Simulation summary

Within r2SCAN, a Ti4Co5Ag(110) slab in P4/mmm (6.3 Å thin film) is found to have a work function φ of 4.42 eV.
Ga24Al8AsN27P4 in P3m1 was studied in PBEsol, where its average DOS within approximately ±0.4 eV of the Fermi level equals 0.046 states/eV per atom.
In experiments on Mg2TiO4 (Fd-3m), the formation enthalpy is -2163.3 kJ/mol, or -3.203 eV/atom (298 K). Within MACE-MPA-0 (machine-learned potential), tetragonal magnesium orthotitanate is found to have a formation energy per atom of -3.04 eV/atom.
an YSc2ZrSb2(100) slab in I4mm (4.2 Å thin film) was studied in HSE06 (remark: doubtful: it includes the strain energy of another functional's geometry), where its γ_surf equals 1.27 J/m2.
a Fe2Al(001) slab in I4_1/amd (5.6 Å thin film) was studied in PBEsol, where its average distance from each atom to its closest neighbor equals 2.452 angstrom, its distance between the top and bottom atomic planes of the slab equals 3.700 angstrom and its separation of the closest pair of atoms equals 2.412 angstrom.
Within BLYP, a neutral V_F center (site 2 of 2) in a sheet of ReOF2 (32-site supercell, all Δμ = 0 relative to the elemental phases) (remark: doubtful: it includes the strain energy of another functional's geometry) is found to have an energy of formation of 3.36 eV.
Within r2SCAN, Y2Sn3Si in C222_1 (remark: doubtful: it includes the strain energy of another functional's geometry) is found to have a formation energy per atom of -0.37 eV/atom.
A neutral V_Al center (site 3 of 6) in Al2AsSb in Pm (24-site supercell, all Δμ = 0 relative to the elemental phases) was studied in PET-OMAD-S (machine-learned potential), where its energy of formation equals 2.33 eV.
Within LDA, the (10-11) surface of PdTl2F6 in P-3m1 (10.4 Å film) is found to have a calculated min. direct gap of 1.291 eV.
Within r2SCAN, Bi3Sb5P6Se2 in Cm (remark: doubtful: it relaxed to a cell whose proportions differ from the given one's by over 8%) is found to have an atomic volume of 25.9 Å³ per atom.
Within rVV10, a sheet of Pt3PdSe8 in R-3m (2 layers) is found to have a cleavage energy of 0.45 J/m2.
Within r2SCAN, Au3Ag2In in P2/m is found to have an average DOS within approximately ±0.4 eV of the Fermi level of 0.280 states/eV per atom.